Calculated properties

FePt₂Ni [No. 123], Ta incorporated on the Pt sublattice (Ta_Pt), 1 in 16; PBEsol+DMFT; largest long-lived d-shell local moment in the paramagnetic state 2.715 μ_B; largest equal-time local magnetic moment of any d shell 2.900 μ_B
Hf₂CuGa [No. 225]; GGA-PBEsol; DOS within ~0.4 eV of E_F 0.510 states/eV per atom
Ru₂IrRhCo₅Pt [No. 8]; vdW-DF-C09; net magnetic moment μ 0.65 μ_B/atom
Y₄Ag₃Zn [No. 123], (1 1 0) surface, 10.1 Å film; r²SCAN; ⟨d_NN⟩ 3.009 Å; separation of the film's two opposite outermost atomic planes 7.756 Å; shortest interatomic distance 2.985 Å
LiZrMn2Se6 [P-3m1], neutral Zr-on-Se antisite (next to 3 Li and 3 Mn), 30-atom cell, from the pure elements; rVV10; E_form 2.56 eV
NbMo₂SSe₅ [No. 8], sheet, 2 layers; rVV10; energy of cleavage 0.51 J/m²
Sc₂FeAu [No. 123], neutral missing Sc atom (v_Sc), 32-atom cell, from the pure elements; PET-OMat-S (machine-learned potential); E_form 2.94 eV
WMnPd₁₄ [No. 123], neutral missing Pd atom (v_Pd) (site 3 of 5), 32-atom cell, from the pure elements; GGA-PBEsol; E_form 1.88 eV
TiNi₅Cu₂ [No. 139], neutral missing Ti atom (v_Ti), 32-atom cell, from the pure elements; PET-OMat-S (machine-learned potential); E_form 3.83 eV
GaCl [C2/m], sheet, 4 layers; r2SCAN+D4; ionisation energy 4.84 eV
zinc-blende HgSe [F-43m], Sn substituting for Se, 12.5% Sn; HSE (remark: doubtful: the k-mesh, or the interpolation on it, may be too coarse); total spin moment per cell 0.500 μ_B; largest local spin magnetic moment μ_spin 0.119 μ_B
HgZn₂Te₃ [No. 119], (1 0 0) surface, 8.8 Å film; r²SCAN; ionisation energy 5.25 eV
VMo [No. 59], (1 0 0) surface, 9.2 Å film; GGA-PBEsol; WF 4.21 eV
Ag2SeO4 [Fddd], (001) surface, 6.3 Å film; HSE; calculated direct gap E_g,dir 3.151 eV
BaPd₂Al [No. 166], Ga incorporated on the Al sublattice (Ga_Al), 1 in 8; AM05 (remark: doubtful: it includes the strain energy of another functional's geometry); energy of substitution 0.05 eV
Ba₄GeBr₄ [No. 12], (1 1 0) surface, 13.5 Å film; rev-vdW-DF2; ionisation energy 3.10 eV